Relaxed structures from a DFT study of these cases:
- N on Si's site with added H near the interface of pseudomorphic Si0.75Ge0.25 on Si(001)
- N on Si's site near the interface of pseudomorphic Si0.75Ge0.25 on Si(001)

They can include metastable forms and reference structures, such as a clean host or a free molecule. Learned potentials proposed many of the starting structures, and made any amorphous part.

A periodic cell (Ge30HNSi209, charge +2), relaxed in HSE06:
241
Lattice="12.174 0 0 0 12.174 0 0 0 32.9198" pbc="T T T"
Si 7.918 0.6 0.686
Si 11.566 1.857 0.693
Si 3.039 3.031 0.708
Si 6.681 4.289 0.687
Ge 10.345 5.474 0.713
Si 1.832 6.684 0.705
Si 5.472 7.927 0.702
Ge 9.122 9.136 0.712
Ge 0.632 10.307 0.687
Si 4.273 11.565 0.715
Ge 0.015 0.024 2.086
Si 3.661 1.214 2.08
Ge 7.312 2.444 2.083
Si 10.97 3.632 2.111
Si 2.406 4.848 2.057
Si 6.11 6.111 2.052
Si 9.755 7.309 2.12
Si 1.235 8.477 2.106
Si 4.862 9.737 2.086
Si 8.473 10.979 2.089
Ge 4.253 5.489 3.433
Si 7.917 6.704 3.436
Si 1.868 0.604 3.468
Si 5.473 1.789 3.462
Si 9.167 3.02 3.483
Si 0.607 4.274 3.462
Si 11.588 7.887 3.476
Si 3.047 9.13 3.463
Si 6.676 10.346 3.465
Ge 10.312 11.563 3.501
Si 3.614 7.311 4.837
Si 7.306 8.508 4.795
Si 10.983 9.7 4.831
Si 2.476 10.966 4.823
Si 6.092 12.168 4.844
Si 9.722 1.234 4.905
Ge 1.21 2.429 4.871
Ge 4.872 3.619 4.877
Ge 8.539 4.874 4.858
Si 0.01 6.075 4.864
Si 7.89 0.619 6.234
Si 1.834 6.672 6.23
Ge 5.487 7.863 6.2
Ge 9.154 9.055 6.211
Ge 0.634 10.354 6.225
Si 4.267 11.603 6.205
Si 11.538 1.818 6.279
Si 3.033 3.038 6.285
Si 6.714 4.239 6.264
Si 10.391 5.455 6.26
Si 0.011 0.016 7.641
Si 3.657 1.213 7.622
Si 7.311 2.426 7.623
Si 2.434 4.864 7.627
Si 6.087 6.037 7.63
Si 9.742 7.229 7.643
Si 1.218 8.486 7.594
Ge 4.887 9.765 7.598
Ge 8.545 10.946 7.625
Si 10.964 3.644 7.651
Si 1.839 0.622 8.998
Si 5.481 1.84 8.974
Si 9.13 3.017 9.002
Si 0.624 4.256 9.011
Si 4.268 5.425 8.989
Si 7.91 6.627 8.983
Ge 11.588 7.883 9.035
Ge 3.026 9.119 9.015
Si 6.716 10.296 9.012
Si 10.396 11.543 9.017
Si 9.767 1.193 10.347
Ge 6.134 0.002 10.351
Si 1.256 2.448 10.37
Si 4.874 3.627 10.382
Si 8.491 4.83 10.366
Si 0.068 6.043 10.434
Ge 3.663 7.234 10.428
Ge 7.305 8.448 10.427
Si 10.968 9.742 10.418
Si 2.363 10.97 10.375
Si 7.99 0.557 11.737
Ge 10.327 5.497 11.741
Ge 4.263 11.5 11.734
Ge 11.598 1.783 11.758
Si 3.057 3.052 11.762
Si 6.682 4.238 11.759
Si 9.152 9.133 11.781
Si 0.616 10.319 11.789
Si 1.866 6.624 11.867
Si 5.48 7.778 11.858
Si 3.56 1.198 13.106
Si 7.39 2.424 13.061
Si 9.705 7.324 13.148
Si 1.244 8.497 13.144
Ge 10.942 3.648 13.182
Ge 4.881 9.66 13.201
Si 8.555 10.947 13.153
Si 0.018 12.122 13.175
Si 2.503 4.797 13.266
Si 6.076 5.959 13.276
Ge 5.61 1.408 14.205
Si 1.836 0.548 14.543
Si 0.623 4.255 14.536
Si 7.909 6.702 14.53
Ge 11.548 7.942 14.525
Si 6.754 10.306 14.522
Si 10.364 11.551 14.527
Si 9.083 3.059 14.555
Si 3.02 9.072 14.564
Si 4.294 5.359 14.795
H 5.015 3.208 15.623
Ge 9.774 1.234 15.915
Ge 1.343 2.465 15.91
Si 8.376 4.861 15.897
Ge 12.129 6.059 15.947
Si 7.309 8.508 15.928
Si 10.942 9.773 15.935
Si 2.441 10.918 15.918
Si 3.629 7.288 15.979
Si 6.122 12.091 15.95
N 4.753 4.018 16.2
Si 3.239 3.254 17.239
Si 6.432 4.331 17.218
Si 7.912 0.628 17.298
Si 11.63 1.87 17.319
Si 10.226 5.451 17.299
Si 1.794 6.736 17.336
Si 5.458 7.972 17.293
Si 9.12 9.147 17.289
Si 0.598 10.379 17.286
Si 4.247 11.587 17.272
Si 3.719 1.317 18.576
Si 7.198 2.483 18.574
Si 9.715 7.316 18.646
Si 0.008 0.029 18.653
Si 10.931 3.671 18.653
Si 2.445 4.937 18.677
Si 6.026 6.147 18.66
Si 1.196 8.57 18.668
Si 4.856 9.788 18.665
Si 8.509 10.973 18.657
Si 1.853 0.69 19.951
Si 5.476 1.847 20.03
Si 9.065 3.077 19.955
Si 0.595 4.28 20
Si 7.894 6.707 20.002
Si 11.544 7.933 20.007
Si 3.03 9.172 20.017
Si 6.688 10.372 20.021
Si 10.342 11.593 20.003
Si 4.243 5.532 20.058
Si 9.695 1.25 21.336
Si 2.442 11.025 21.34
Si 6.083 0.019 21.383
Si 1.21 2.465 21.358
Si 4.86 3.681 21.38
Si 8.503 4.885 21.359
Si 0 6.113 21.362
Si 3.635 7.359 21.399
Si 7.285 8.536 21.368
Si 10.941 9.765 21.363
Si 7.906 0.629 22.734
Si 11.538 1.855 22.696
Si 3.029 3.072 22.731
Si 6.689 4.281 22.736
Si 10.341 5.492 22.712
Si 1.81 6.728 22.739
Si 5.471 7.942 22.745
Si 9.118 9.148 22.724
Si 0.605 10.394 22.7
Si 4.252 11.596 22.733
Si 12.152 0.031 24.069
Si 3.641 1.246 24.09
Si 7.297 2.453 24.093
Si 10.949 3.672 24.078
Si 2.425 4.897 24.091
Si 6.081 6.108 24.094
Si 9.733 7.32 24.078
Si 1.208 8.566 24.078
Si 4.86 9.769 24.095
Si 8.513 10.973 24.089
Si 1.808 0.633 25.438
Si 5.47 1.845 25.45
Si 9.127 3.059 25.446
Si 0.599 4.28 25.445
Si 4.255 5.496 25.45
Si 7.913 6.711 25.447
Si 11.558 7.939 25.438
Si 3.034 9.155 25.447
Si 10.341 11.584 25.445
Si 6.689 10.369 25.452
Si 6.078 0.019 26.811
Si 9.734 1.234 26.809
Si 1.209 2.455 26.807
Si 4.864 3.669 26.809
Si 8.517 4.882 26.808
Si 12.168 6.11 26.802
Si 3.644 7.325 26.803
Si 7.302 8.538 26.805
Si 10.95 9.758 26.806
Si 2.423 10.982 26.802
Si 7.906 0.623 28.168
Si 11.562 1.842 28.17
Si 3.04 3.057 28.167
Si 6.691 4.271 28.169
Si 10.344 5.49 28.164
Si 1.822 6.711 28.164
Si 5.475 7.923 28.16
Si 9.126 9.147 28.168
Si 0.605 10.362 28.165
Si 4.25 11.582 28.167
Si 0.002 0.013 29.526
Si 3.648 1.233 29.532
Si 7.296 2.444 29.532
Si 10.954 3.667 29.534
Si 2.433 4.885 29.524
Si 6.076 6.096 29.524
Si 9.731 7.313 29.521
Si 1.218 8.537 29.526
Si 4.868 9.748 29.517
Si 8.518 10.973 29.53
Si 1.827 0.616 30.892
Si 5.473 1.834 30.9
Si 9.124 3.048 30.89
Si 0.615 4.271 30.888
Si 4.255 5.487 30.894
Si 7.902 6.704 30.879
Si 11.562 7.915 30.874
Si 3.054 9.132 30.885
Si 6.689 10.358 30.884
Si 10.351 11.582 30.884
Si 8.493 4.873 32.234
Si 0.019 6.103 32.242
Si 7.274 8.522 32.237
Si 10.952 9.741 32.217
Si 2.476 10.965 32.237
Si 6.086 0.003 32.257
Si 9.743 1.226 32.258
Si 1.219 2.443 32.252
Si 4.855 3.66 32.261
Si 3.65 7.309 32.263
